First-principles data

We ran transition-state theory on rev-vdW-DF2//r²SCAN+rVV10 (no better than guessing on published processes) on the initial uptake of tetrakis(dimethylamido)hafnium after the inhibitor butanethiol (100 Pa; a layer with a one-molecule gap in each cell wherever it stays) on Si0.5Ge0.5(100)-(2×1), with one H on each dimer atom versus amorphous HfO2 with 6.7 OH per nm² (P_prec = 10 Pa) (remark: this method missed its lab check on sticking probabilities; first steps on ideal surfaces, not a film's selectivity; one patch of a glass that a learned potential made; the limits are for a further step that takes 1 s or no time; this approach missed its lab check on selectivity; uptake on H-terminated SiGe may be too low; uptake on HfO2 is rough) and found that its lower bound on log10 of the ratio of the uptake rate on H-terminated SiGe to that on HfO2 at 150 °C is -3.0, its lower bound on log10 of the ratio of the uptake rate on H-terminated SiGe to that on HfO2 at 250 °C is -3.7, its upper bound on log₁₀[r_uptake(H-terminated SiGe)/r_uptake(HfO2)] at T = 150 °C is -2 and its upper bound on log₁₀[r_uptake(H-terminated SiGe)/r_uptake(HfO2)] at T = 250 °C is -1.

We ran ωB97M-V/SMD//B3LYP-D4 with no outer waters on the dication [Ru(C2H7NO)(H2O)4]²⁺ in water (octahedral, singlet, ligand bound by 1 alcohol OH and 1 amine N, protonated at coordinated alcohol O; ligand, in any protonation state: ethanolamine) and found that its ε_HOMO is -8.196 eV, its LUMO level (possibly a diffuse orbital) is 0.422 eV, its solvation energy from a continuum solvent model is -848.3 kJ mol⁻¹ and its magnitude of the dipole moment with the center of mass as origin is 3.40 D.

We ran r²SCAN with semicore states on an O atom (bonded to 1 Ga and 2 Zn at 1.79 to 1.91 Å) in a-GaZnO (Ga:Zn = 1:5) (sample 1, generated by quenching, no defect introduced) (remark: such values missed their lab check; a learned potential made the glass) and found that its ¹⁷O C_Q is 3.56 MHz.

We ran harmonic transition-state theory on RPBE//rev-vdW-DF2 on CH3F* → CH3* + F* on the Si-terminated C54-TiSi2(111) surface and found that its log10 of the forward rate constant in s⁻¹ at 200 °C is 3.4, its log10 of the forward rate constant in s⁻¹ at 300 °C is 5.0, its log10 of the forward rate constant in s⁻¹ at 400 °C is 6.1, its log10(k_rev/s⁻¹) at 300 °C, per site at unit coverages is -7.7 and its log10 of the reactive sticking coefficient at 300 °C is -9.7.

We ran PBE0-D3(BJ)//ωB97X-D3(BJ) on the gas-phase dissociation HfCl4(NHMe2) → HfCl4 + HNMe2 (remark: not checked against measurements) and found that its ΔE_diss(0 K) is 1.10 eV.

We ran r²SCAN+rVV10 on r²SCAN geometries on the recoil ejection of Ge from the surface of p(2×2) asymmetric-dimer model of clean Ge(100) (kick 25° from the outward normal at a random open azimuth to the Ge atom, which has 3 Ge-Ge bonds to the surface and is outermost, 1.28 nm² cell at 0 K) (remark: the same calculation in r2SCAN missed its lab check on differences between elements' cohesive energies) and found that its rigid dissociation energy for loss of neutral Ge (no atoms relaxed) is 5.29 eV.

We ran r²SCAN with half a core hole on an O atom (neighbours Ga at 1.86 Å (which has 5 O), Zn at 2.13 Å (5 O), In at 2.23 Å (6 O), In at 2.34 Å (6 O)) in amorphous InGaZnO4 (defect-free, quenched sample 6, 1 eV broadening, energy scale calibrated to ZnO's measured peak) (remark: such values missed their lab check; a learned potential made the glass) and found that its oxygen K-edge photoabsorption onset (defined by σ reaching 0.25 Mb) is 531.95 eV, its centre of gravity of the oxygen K-edge X-ray absorption spectrum over 528–548 eV is 538.74 eV, its energy of the 1st of 3 peaks in the oxygen K-edge X-ray absorption spectrum is 534.5 eV, its energy position of oxygen K-edge XANES peak 2 of 3 is 540.1 eV and its O K-edge photoabsorption peak location (no. 3 of 3) is 544.5 eV.

We ran ωB97M-V/C-PCM//B3LYP-D4 on the aqueous cleavage of the Hf-O bond of HfF3-OSi(OH)3 (a cluster model of a silicate of Hf) by water (hydrolysis pathway, in pure water, 3 extra water molecules treated explicitly) (remark: this method missed its lab check; rough, as its top isn't a saddle; the metal has fewer neighbors than in many solids, so may react far more easily than its film; the metal may hold too few waters; ωB97M-V's barriers on metals are below measured ones; forms with a further bridge, which can be much lower, were left out) and found that its effective activation Gibbs energy at 25 °C (maximum rise above the lowest preceding minimum, reactants included) is 97.5 kJ mol⁻¹ and its per-bond log10 TST rate (rate in s⁻¹) in water alone at T = 25 °C is -4.3.